At the DFT-r2SCAN level, a junction of two fcc Ir(111) electrodes with 6.9 C atoms per nm² between them (layers listed bottom to top, parallel close-packed rows, the two electrodes aligned) (remark: an idealized interface) shows a net Bader charge per area of the C of -4.3 e/nm².

At the DFT-r2SCAN level, the CsCl-type NiAl(110) / 12.1 C atoms per nm² / CsCl-type NiAl(110) junction (listed from the bottom up, close-packed rows parallel) (remark: an idealized interface) shows a net Bader charge per area of the C of -11.1 e/nm².

At the DFT-r2SCAN level, the fcc Rh(111) / 12.4 C atoms per nm² / fcc Rh(111) junction (listed from the bottom up, close-packed rows parallel, the two leads twinned) (remark: an idealized interface; a lower structure may exist) shows a net Bader charge per area of the C of -7.4 e/nm².

According to DFT-r2SCAN, the CoSi₂/C/CoSi₂ stack (fluorite (111) leads, both Si-terminated, 8.2 C atoms/nm²) (layers listed bottom to top, parallel close-packed rows, the two electrodes aligned) (remark: an idealized interface) has a net Bader charge per area of the C of -8.5 e/nm².

At the DFT-r2SCAN level, the C54 TiSi2(001) / 7.7 C atoms per nm² / bcc Mo(110) junction (listed from the bottom up, matched at 4:11 surface cells, strained by up to 2%, each crystal's close-packed rows turned from the last one's by 13°, with a the shortest axis and c the longest) (remark: an idealized interface; a lower structure may exist) shows a net Bader charge per area of the C of -11.6 e/nm².

At the DFT-r2SCAN level, the hcp Ru(0001) / 7.3 C atoms per nm² / CsCl-type NiAl(110) junction (lowest layer listed first, 13 and 7 surface cells matched, strain within 1.1%, close-packed rows parallel) (remark: an idealized interface; a lower structure may exist) shows a net Bader charge per area of the C of -6.7 e/nm².

According to DFT-r2SCAN, the hcp Ru(0001) / 12.3 C atoms per nm² / hcp Ru(0001) junction (listed from the bottom up, close-packed rows parallel) (remark: an idealized interface) has a net Bader charge per area of the C of -9.5 e/nm².